{"compound": "NaMgSb", "space_group": "P4/nmm", "system": "(001) facet, film 7.6 angstroms in thickness", "method": "DFT (LDA)", "electron affinity [eV]": 2.20}
{"compound": "SrOsO3", "space_group": "C2/m", "system": "(001) facet, film 12.3 angstroms in thickness", "method": "DFT (LDA)", "ionization potential [eV]": 4.10}
{"compound": "Zr5P2Se4", "space_group": "C2/m", "system": "neutral P-on-Se antisite (6-fold site), 33-atom cell", "method": "rev-vdW-DF2", "density of states within about 0.4 eV of the Fermi level [states/eV per atom]": 0.380}
{"compound": "iron trigallide", "space_group": "P42/mnm", "system": "Rh incorporated on the Ga sublattice (Rh_Ga) (2-fold site), 1 in every 24 substituted", "method": "DFT (LDA)", "remark": "doubtful: it includes the strain energy of another functional's geometry", "substitution energy [eV]": 1.56}
{"compound": "Ca3Pd9B2Ge", "space_group": "P-3m1", "system": "S substituting for B, 1 in 4", "method": "DFT (r2SCAN)", "density of states within about 0.4 eV of the Fermi level [states/eV per atom]": 0.311}
{"compound": "Ni", "space_group": "Fm-3m", "system": "Re substituting for Ni, 1 in 27", "method": "r2SCAN+rVV10", "substitution energy [eV]": 0.52}
{"compound": "Tl4ZrS4", "space_group": "C2/m", "system": "Ca substituting for Tl (4-fold site), 1 in 12", "method": "rVV10", "substitution energy [eV]": -1.82}
{"compound": "Mo2GaC MAX phase", "space_group": "P63/mmc", "system": "(10-10) surface, 10.5 Å film", "method": "DFT (r2SCAN)", "density of states within about 0.2 eV of the Fermi level [states/eV per atom]": 0.791}
{"compound": "NaLiScSbS4", "space_group": "P2/m", "method": "MACE-MPA-0+D3(BJ) (machine-learned potential)", "shear modulus (Hill average) [GPa]": 32.15, "Young's modulus (Hill average) [GPa]": 80.10, "highest zone-centre vibration of the computed cell [cm⁻¹]": 302.2, "energy of mixing from Na2ScSbS4 and Li2ScSbS4 in the P2/m structure [meV/atom]": -1.965, "Poisson's ratio (Hill average)": 0.246, "longitudinal speed of sound in a polycrystal [km/s]": 5.252}
{"compound": "Cs5H4Br", "space_group": "C2/m", "method": "HSEsol", "calculated band gap [eV]": 3.71}
{"compound": "IrIn", "space_group": "C2/m", "method": "MS-PBEl", "density of states within about 0.2 eV of the Fermi level [states/eV per atom]": 0.625}
{"compound": "ordered SnSe0.625S0.375", "space_group": "P1", "method": "hybrid DFT (HSE06)", "calculated band gap [eV]": 1.12}
{"compound": "Ba6Mg7", "space_group": "R-3m", "system": "neutral Ba vacancy (V_Ba) (14-fold site), 26-atom host supercell, Mg-rich regime", "method": "DFT-PBEsol", "formation energy [eV]": 0.77}
{"compound": "MnTi2O4", "space_group": "I41/amd", "system": "neutral H at an interstitial site (H_i), 28 atoms per supercell", "method": "DFT-PBEsol", "largest shift of a host atom [Å]": 0.237}
{"compound": "dizirconium silicide", "space_group": "I4/mcm", "method": "DFT (LDA)", "density of states within about 0.4 eV of the Fermi level [states/eV per atom]": 0.621}
{"compound": "indium monobismuthide", "system": "(010)-cut slab, ~8 Å thick, indexed on the ordered crystal's axes, outermost In replaced by Al", "method": "TASK", "remark": "doubtful: the run may have ended in a false, metastable or unconverged electronic or spin state", "work function [eV]": 3.97}
{"compound": "Y2GaSi2", "system": "(100)-cut slab, ~8 Å thick, indexed on the ordered crystal's axes, outermost Y replaced by La", "method": "HISS", "calculated band gap [eV]": 0.00}
{"compound": "Ti5C3Si2", "space_group": "C2/m", "method": "PBEsol+DMFT", "calculated band gap [eV]": 0.00}
{"compound": "Zr5Cu3", "space_group": "P4/mmm", "system": "neutral Zr vacancy (V_Zr) (site 1 of 3), 32-atom host supercell, Zr-rich regime", "method": "DFT-PBEsol", "formation energy [eV]": 2.08}
{"compound": "La3CeCu2O8", "space_group": "Amm2", "method": "MACE-MPA-0 (machine-learned potential)", "shear modulus (Hill average) [GPa]": 54.66, "Young's modulus (Hill average) [GPa]": 144.7, "highest zone-centre vibration of the computed cell [cm⁻¹]": 519.3, "energy of mixing from La2CuO4 and Ce2CuO4 in the I4/mmm structure [meV/atom]": -55.22, "Poisson's ratio (Hill average)": 0.324, "longitudinal speed of sound in a polycrystal [km/s]": 5.561}
{"compound": "Ti4Al7Ge", "space_group": "P-1", "system": "close dopant pair", "method": "PET-OMAD-S (machine-learned potential)", "interaction energy of the pair (negative for attraction) [eV]": 0.132}
{"compound": "BaScAuS3", "space_group": "P21/m", "system": "(010) facet, film 3.9 angstroms in thickness", "method": "DFT (r2SCAN)", "ionization potential [eV]": 5.45}
{"compound": "ordered SnS1.5Se0.5", "space_group": "Cm", "system": "As incorporated on the S sublattice (As_S) (site 3 of 3), 5.56% As doping", "method": "rev-vdW-DF2", "remark": "doubtful: the moment doesn't fit the electron count, so bands are partly filled on this k-mesh", "net spin moment of the cell [μB]": 0.538, "largest spin moment on one atom [μB]": 0.081}
{"compound": "BaAl2Te4", "space_group": "P4/nbm", "system": "(100) facet, film 8.4 angstroms in thickness", "method": "r2SCAN+D3(BJ)", "remark": "doubtful: it includes the strain energy of another functional's geometry", "surface energy [J/m2]": 0.31}